DFT results

[transition-state theory on rev-vdW-DF2//r2SCAN+rVV10] pristine Ru(0001), reaction C5HF6O2* + H2O → Hhfac + OH* at a full inhibitor layer of hexafluoroacetylacetone (enol) (bound by Hhfac → C5HO2F6* + ½ H2; 2.5 per nm²), 1.57 nm² cell, gas at 10 Pa (remark: r2SCAN+rVV10 missed its lab check on layers' densities and losses; includes a rearrangement of the surface): Arrhenius activation energy for reaction from the adsorbed state (250 °C) = 0.74 eV, common logarithm of the forward reaction rate coefficient (per second, from the adsorbed state) at 250 °C = 5.7
[transition-state theory on rev-vdW-DF2//r2SCAN+rVV10] dried amorphous SiO2, with strained, exposed Si and 1.4 free OH per nm², reaction BCl3 → BCl2* + Cl* (opening one of the surface's Si-O bonds), 1.45 nm² cell, gas at 10 Pa (remark: this method missed its lab check on sticking probabilities; one patch of a glass that a learned potential made; the slab has a lower form): Arrhenius activation energy for reaction from the adsorbed state (250 °C) = 0.22 eV, common logarithm of the forward reaction rate coefficient (per second, from the adsorbed state) at 250 °C = 11.3, log10 of the rate constant of the reverse reaction in s⁻¹ at 250 °C = -0.4, log10 of the forward turnover frequency in s⁻¹ at 250 °C, neglecting the reverse reaction = 2.1
[transition-state theory on r2SCAN+rVV10] amorphous Al₂O₃ with 7.2 OH/nm², reaction O-H* + SiMe3(NMe2) → O-SiMe3* + HNMe2 (SiMe3(NMe2) = (dimethylamino)trimethylsilane), 1.11 nm² cell, gas at 10 Pa (remark: this method missed its lab check on sticking probabilities; a higher saddle may lie on the way; one patch of a glass that a learned potential made; the saddle may be that of another motion; the slab has a lower form): Arrhenius activation energy for reaction from the adsorbed state (250 °C) = 0.80 eV, log10(A / s⁻¹) for the reaction from the adsorbed state at 250 °C = 13.1, common logarithm of the forward reaction rate coefficient (per second, from the adsorbed state) at 250 °C = 5.4, log10 of the rate constant of the reverse reaction in s⁻¹ at 250 °C = 12.8, lg of the reactive collision probability at the surface at 250 °C = -4.8
[transition-state theory on HSE06-D3(BJ)//r2SCAN+rVV10] Ge(100)-(2×1) with H-Ge-Ge-H surface dimers (one H per dimer atom), reaction Ge-H* + SiMe3(NMe2) → Ge-SiMe3* + HNMe2 (SiMe3(NMe2) = (dimethylamino)trimethylsilane), 1.28 nm² cell, gas at 10 Pa (remark: r2SCAN+rVV10 missed its lab check on sticking probabilities): Arrhenius activation energy for reaction from the adsorbed state (250 °C) = 0.94 eV, common logarithm of the forward reaction rate coefficient (per second, from the adsorbed state) at 250 °C = 1.9, log10 of the rate constant of the reverse reaction in s⁻¹ at 250 °C = 1.2, lg of the reactive collision probability at the surface at 250 °C = -10.3
[transition-state theory on ωB97M-V//r2SCAN+rVV10] Si(100)-(2×1), with one H on each dimer atom, reaction Mo(CO)6 → Mo(CO)5* + CO, 1.18 nm² cell, gas at 10 Pa (remark: r2SCAN+rVV10 missed its lab check on sticking probabilities): Arrhenius activation energy for reaction from the adsorbed state (250 °C) = 1.37 eV, common logarithm of the forward reaction rate coefficient (per second, from the adsorbed state) at 250 °C = 0.4, log10 of the rate constant of the reverse reaction in s⁻¹ at 250 °C = 3.3, lg of the reactive collision probability at the surface at 250 °C = -12.4
[transition-state theory on rev-vdW-DF2//r2SCAN+rVV10] model native oxide of W: a-WO₃, 4.1 OH nm⁻², reaction O-H* + Hf(MeCp)2Me2 → O-Hf(MeCp)2Me* + CH4 (Hf(MeCp)2Me2 = dimethylbis(methylcyclopentadienyl)hafnium), 1.46 nm² cell, gas at 10 Pa (remark: this method missed its lab check on sticking probabilities; one patch of a glass that a learned potential made): Arrhenius activation energy for reaction from the adsorbed state (250 °C) = 0.18 eV, common logarithm of the forward reaction rate coefficient (per second, from the adsorbed state) at 250 °C = 10.2, log10 of the rate constant of the reverse reaction in s⁻¹ at 250 °C = -8.2, lg of the reactive collision probability at the surface at 250 °C = -0.5
[transition-state theory on r2SCAN+rVV10] pristine W(110), reaction MoF6 → MoF5* + F* at a full inhibitor layer of pyridine (bound by pyridine → C5H4N* + ½ H2; 4.7 per nm²), less one molecule per cell,, 1.48 nm² cell, gas at 10 Pa (remark: not checked against measurements; from a constrained structure, not a true saddle; the adsorbed precursor is ionized, so this holds only at about one per cell; the inhibitors move aside, over an unknown barrier; the rate leaves out the wait in a deeper state, so may be far too fast; the top may be a constrained point on the way into the layer; with estimated vibrations): Arrhenius activation energy for reaction from the adsorbed state (400 °C) = 0.05 eV, log10(A / s⁻¹) for the reaction from the adsorbed state at 400 °C = 12.2, common logarithm of the forward reaction rate coefficient (per second, from the adsorbed state) at 400 °C = 11.8
[transition-state theory on rev-vdW-DF2//r2SCAN+rVV10] amorphous HfO₂ with 6.7 OH/nm², reaction O-H* + Hf(NEtMe)4 → O-Hf(NEtMe)3* + HNEtMe (Hf(NEtMe)4 = tetrakis(ethylmethylamido)hafnium) at a full inhibitor layer of acetylacetone (enol) (bound by Hacac + OH* → C5H7O2* + H2O; 3.3 per nm²), less one molecule per cell,, 1.19 nm² cell, gas at 10 Pa (remark: not checked against measurements; crowded by its periodic images; one patch of a glass that a learned potential made; with estimated vibrations): Arrhenius activation energy for reaction from the adsorbed state (250 °C) = 1.95 eV, common logarithm of the forward reaction rate coefficient (per second, from the adsorbed state) at 250 °C = -10.8
[transition-state theory on HSE06-D3(BJ)//r2SCAN+rVV10] a-Si₃N₄ surface bearing 4.3 NH₂ groups and 4.3 NH groups per nm², reaction NH2* + aniline → NHPh* + NH3, 1.16 nm² cell, gas at 10 Pa (remark: r2SCAN+rVV10 missed its lab check on sticking probabilities; its edge-sharing tetrahedra may be unusually reactive; one patch of a glass that a learned potential made; the adsorbed and transition states count from slightly different forms of the surface; the slab has a lower form; with estimated vibrations): Arrhenius activation energy for reaction from the adsorbed state (250 °C) = 1.77 eV, common logarithm of the forward reaction rate coefficient (per second, from the adsorbed state) at 250 °C = -5.5
[transition-state theory on optB88-vdW//r2SCAN+rVV10] amorphous TiO₂ with 4.1 OH/nm², reaction O-H* + Hf(NMe2)4 → O-Hf(NMe2)3* + HNMe2 (Hf(NMe2)4 = tetrakis(dimethylamido)hafnium) at a full inhibitor layer of aniline (bound by aniline + OH* → C6H6N* + H2O; 2.7 per nm²), less one molecule per cell,, 1.46 nm² cell, gas at 10 Pa (remark: not checked against measurements; from a constrained structure, not a true saddle; one patch of a glass that a learned potential made; with estimated vibrations): Arrhenius activation energy for reaction from the adsorbed state (250 °C) = 0.68 eV, common logarithm of the forward reaction rate coefficient (per second, from the adsorbed state) at 250 °C = 6.6, log10 of the rate constant of the reverse reaction in s⁻¹ at 250 °C = -0.6, lg of the reactive collision probability at the surface at 250 °C = 0.0
[transition-state theory on HSE06-D3(BJ)//r2SCAN+rVV10] wurtzite CoO(0001) with 5.7 bridging OH per nm² (a model of cobalt's native oxide), reaction Ru(EtCp)2 → C14H17Ru* + H* (by C-H scission; Ru(EtCp)2 = bis(ethylcyclopentadienyl)ruthenium) at a full inhibitor layer of butanethiol (bound by BuSH + OH* → C4H9S* + H2O; 5.7 per nm²), less one molecule per cell,, 1.40 nm² cell, gas at 10 Pa (remark: not checked against measurements; from a constrained structure, not a true saddle; with estimated vibrations): Arrhenius activation energy for reaction from the adsorbed state (250 °C) = 3.30 eV, common logarithm of the forward reaction rate coefficient (per second, from the adsorbed state) at 250 °C = -18.6, lg of the reactive collision probability at the surface at 250 °C = -32.3
[transition-state theory on r2SCAN+rVV10] bare TiN(100), reaction [C4H10O3Si]H* + MoO2Cl2 → [C4H10O3Si]MoOCl2(OH)* at a full inhibitor layer of butyltrihydroxysilane (bound by Si(nBu)(OH)3 → SiC4H11O3* + ½ H2; 5.6 per nm²), less one molecule per cell,, 1.78 nm² cell, gas at 10 Pa (remark: not checked against measurements; from a constrained structure, not a true saddle; the rate leaves out the wait in a deeper state, so may be far too fast; the top may be a constrained point on the way into the layer; with estimated vibrations): Arrhenius activation energy for reaction from the adsorbed state (400 °C) = 0.73 eV, log10(A / s⁻¹) for the reaction from the adsorbed state at 400 °C = 14.8, common logarithm of the forward reaction rate coefficient (per second, from the adsorbed state) at 400 °C = 9.3, log10 of the rate constant of the reverse reaction in s⁻¹ at 400 °C = 2.2, log10 of the forward turnover frequency in s⁻¹ at 400 °C, neglecting the reverse reaction = 2.7